single adatom of Sn at a step of type A (square microfacet) on Rh(111) | r2SCAN+rVV10 (remark: this method missed its lab check on metal adatoms; the slab's magnetism may be an artefact) | adsorption energy at the step's foot, from the free atom (negative if bound): -6.018 eV
a single Pt adatom at an A step (with a square microfacet) of Zr(0001) | r2SCAN+rVV10 (remark: this method missed its lab check on metal adatoms; the slab's magnetism may be an artefact) | adsorption energy at the step's foot, from the free atom (negative if bound): -8.280 eV
single Ni adatom at a triangular-microfacet step edge (B step) on the (0001) face of Mg | DFT (PBEsol) (remark: the same calculation in r2SCAN+rVV10 missed its lab check on metal adatoms; the adatom is metastable, as it's lower once it enters or rearranges the surface) | adsorption energy at the step's foot, from the free atom (negative if bound): -4.571 eV
single adatom of Pt at a step of type A (square microfacet) on Os(0001) | RPBE (remark: the same calculation in r2SCAN+rVV10 missed its lab check on metal adatoms) | adsorption energy at the step's foot, from the free atom (negative if bound): -5.872 eV